Calculated properties

We ran r²SCAN+rVV10 on pyrrolidine adsorbed on α-cristobalite SiO2(101) with 4.9 single silanols per nm² (not dissociated, surface concentration 0.61E14 cm-2) and found that its surface deformation energy is 0.67 eV, its E_def(adsorbate) is 0.02 eV, its adsorbate-surface interaction energy E_int at the adsorbed geometry is -1.71 eV and its nonlocal correlation contribution to the adsorption energy (dispersion) is -0.24 eV.

When *CH₃NHC → *CH₃NC + *H over Ni(111) is calculated with harmonic transition-state theory on optB88-vdW//rev-vdW-DF2 (remark: the same calculation in rev-vdW-DF2 missed its lab check on barriers), the log10(kf/s⁻¹) at 200 °C is 0.1, the log10(kf/s⁻¹) at 300 °C is 2.3, the log10(kf/s⁻¹) at 400 °C is 3.8 and the log10 of the reverse reaction rate per site in s⁻¹ at unit coverages and 300 °C is 1.0.

When a surface Ru atom (bonded to 9 Ru, and to C of the adsorbate; level with the adsorbate-free surface's top heavy atom; one of 3 alike) beside the adsorbed product of the step OMe* → O* + CH3* (earlier: OMe is adsorbed alone) on adsorbate-free Ru (0001) facet (adsorption density 0.99 nm⁻²) is calculated with r²SCAN on r²SCAN+rVV10 geometries (remark: the product may have lower forms), the Q_Bader of Ru (ground state) is 0.07 e, the Bader atomic charge q(Ru) in the core-hole final state, hole charge counted is -0.21 e and the difference between the highest and lowest initial-state Ru 3d5/2 shifts of like atoms is 0.09 eV.

We ran transition-state theory on r²SCAN+rVV10 on the reaction Hf(NO3)4 → HfN4O12* (with its ring open) at a full inhibitor layer of butanethiol (bound by BuSH → C4H9S* + ½ H2; 6.1 per nm²), less one molecule per cell, on bare (111) face of copper (lateral cell area 1.48 nm², under 10 Pa of gas) (remark: not checked against measurements; from a constrained structure, not a true saddle; the adsorbed precursor is ionized, so this holds only at about one per cell; the inhibitors move aside, over an unknown barrier; the top may be a constrained point on the way into the layer; with estimated vibrations) and found that its log10 of the net rate per site in s⁻¹ at 150 °C, ignoring competing reactions is -9.8, its log10 of the net rate per site in s⁻¹ at 250 °C, ignoring competing reactions is -8.0 and its log10 of the net rate per site in s⁻¹ at 350 °C, ignoring competing reactions is -6.8.

We ran rev-vdW-DF2 on Ta(NH)F₄* dissociation to Ta(NH)F₃* + F* over ε-TaN(101̄1) with N termination (remark: this method missed its lab check; the barrier may be too low, as DFT didn't follow the whole path) and found that its activation energy (Ea) relative to the adsorbed reactant state is 0.17 eV.

We ran r²SCAN+rVV10 on the band of the Al-N stretch of NH3 bonded to Al (mixed with the motion of the slab's own bonds; wag of NH2 bonded to Al; 4 modes per cell) on AlN(0001) with three NH₂ and one NH₃ per four surface Al atoms (one adsorbate on each) (A_cell = 1.0 nm²) (remark: the slab has an unscreened polarization field) and found that its average interatomic distance in the bonds that stretch is 1.931 Å, its Cartesian force constant of the bonded pair projected onto the bond axis is 8.5 eV/Å² and its contribution of the assigned motion to the band is 37 %.

When the aqueous cleavage of the Zr-N bond of ZrF3-NHZr(OH)3 (a cluster model of the oxidised surface of a nitride of Zr) by H2O2 (keeping its O-O bond) (3 further explicit waters, etchant at 1 mol/L, a path on which the metal first binds the new group) is calculated with PBE0-D3(BJ)/SMD//B3LYP-D4 (remark: this method missed its lab check; the change with temperature is unreliable; the metal has fewer neighbors than in many solids, so may react far more easily than its film; the metal may hold too few waters; ωB97M-V's barriers on metals are below measured ones; forms with a further bridge, which can be much lower, were left out), the lg(k/s⁻¹) per bond from Eyring theory at 80 °C and c(etchant) = 1 mol/L is 6.1.

We ran a collision-limit estimate on r²SCAN-D4//PBE0-D3(BJ) on the gas-phase reaction S(OiPr)2 → S(OiPr) + OiPr (remark: not checked against measurements) and found that its log10 of the upper limit to the high-pressure-limit rate constant (s⁻¹) at 200 °C is -7.1, its log10 of the upper limit to the high-pressure-limit rate constant (s⁻¹) at 300 °C is -2.3 and its log10 of the upper limit to the high-pressure-limit rate constant (s⁻¹) at 400 °C is 1.1.